First-principles data

STO (SrTiO3), interstitial chromium diffusion, tetragonal, q = +2, unpaired electrons: 4 by r²SCAN (remark: The search reached its limit of time before it had tried every likely hop, so a lower path is likelier than usual; The lowest form's or the saddle's largest moves, in the smaller cell and then in HSE06, add up to over 0.8 Å, so HSE06's value is less sure; this method missed its lab check) => migration energy Em for 3D transport 1.55 eV
Co2BaB2 in I4/mmm, boron vacancy migration, path: the easiest by r2SCAN on a learned potential's paths => migration barrier Em 3.57 eV
aluminum oxide (Al2O3), interstitial zirconium diffusion, corundum, q = +4 by r²SCAN (remark: 2 of the search's elastic bands or relaxations gave no result, which could hide a lower path; this method missed its lab check) => migration energy Em for 3D transport 4.26 eV
2H-tin(IV) sulfide, sulfur vacancy migration, ion charge: -2, path: the easiest by HSE06 on a learned potential's paths => migration barrier Em 1.19 eV